Computed values

Formula; Symmetry; System; Functional; Result
IrSeF; P3m1; on the lattice of IrSF; HSE06+D3; "average nearest-neighbor distance 2.300 Å; average Se-site bond length (3 nearest neighbors) 2.329 Å"
Cu₂BaO₃; Cmmm; +1% biaxial strain in the (001) plane, other dimensions held; HSE06; DOS within ~0.2 eV of EF 0.187 states/eV per atom
LiPt₄Sc₅; P4/mmm; -; PBEsol; DOS within ~0.2 eV of EF 0.698 states/eV per atom
NbVC₂; P6̄m2; at 5 GPa; r2SCAN; "lattice parameter a 3.020 Å; c-axis length 5.027 Å; D_calc 7.021 g cm⁻³; average nearest-neighbor distance 2.120 Å; average V-site bond length (6 nearest neighbors) 2.090 Å"